DFT results

calcium ferrite-type Al₂CaO₄ (Pnma, no. 62), +3% biaxial strain in the (001) plane | r2SCANh | computed bandgap: 6.64 eV
Ni₆Pd (C2/m, no. 12) | GGA-PBEsol | computed bandgap: 0.00 eV
AlHfZr₄N₆ (C2/m, no. 12) | HISS | computed bandgap: 0.00 eV
Sc₆Mg₂O (Fm3̄m, no. 225), -4.5% biaxial strain in the (110) plane, other dimensions held | HSE | computed bandgap: 0.00 eV